MnIn4 in Im-3m / r2SCAN+SOC / mL(Mn) with spins along the a direction: -0.009 μB